Simulation summary

At the LDA level, Pd substituting for Cu in BaCu2As2 (I4/mmm) (1 in 10) (remark: doubtful: it includes the strain energy of another functional's geometry) shows a substitution energy E_sub of -0.55 eV.
At the HSE06@PBE level, a neutral N vacancy (next to 1 Ge and 2 Si) in GeSi5N8 (I-4) (28-atom cell) shows a calculated max. energy gap near E_F of 1.702 eV, a calculated E_LUMO − E_HOMO of 1.015 eV, a total magnetization of the cell of 1 μB and a largest local magnetic moment (spin contribution) of 0.165 μB.